{"compound": "ScCrOS2", "space_group": "Pnma", "method": "an independent-particle absorption spectrum (r²SCAN, shifted to HSE06's gap)", "remark": "by direct transitions alone, 0.29 eV above the indirect gap", "photon energy at which the absorption coefficient reaches 1 μm⁻¹ [eV]": 2.63}